DFT results

compound, space group, system, theory, elastic Debye temperature [K]
triclinic Au1 Ba4 Cu2, P1, P1-type ordering, SevenNet-l3i5 (machine-learned potential), 133.9